Computed values

We ran GGA-PBEsol on Br substituting for S (site 2 of 2) in In2S2Se (space group Cc) (25% Br) (remark: doubtful) and found that its D(E) averaged from about 0.4 eV below to about 0.4 eV above EF is 0.317 states/eV per atom.
We ran r²SCAN on a neutral P vacancy in AsPPd2Sr (space group I4mm) (25-atom cell) and found that its D(E) averaged from about 0.4 eV below to about 0.4 eV above EF is 0.415 states/eV per atom.